Computed values

Compound & Space group & Theory & Result \\
\hline
MnO$_5$V$_2$ & No. 63 & r²SCAN & V/N 11 Å3/atom \\
HfS$_5$SeZr & No. 6 & r²SCAN & shear modulus μ 18 GPa; modulus of elasticity in tension 46 GPa \\